Calculated properties

NaZnSb [P4/nmm], Ga$_{\mathrm{Zn}}$, sublattice concentration 1/8 by DFT (PBE) → density of states within about 0.4 eV of the Fermi level 0.102 states/eV per atom